DFT results

- AgSn (100) surface (I4/m), 5.3 Å thick film: GAM (remark: doubtful: it includes the strain energy of another functional's geometry) surface energy 0.30 J/m2
- Ca2AuN (Cmcm), (110) surface, 6.8 Å film: DFT-PBEsol surface energy 1.08 J/m2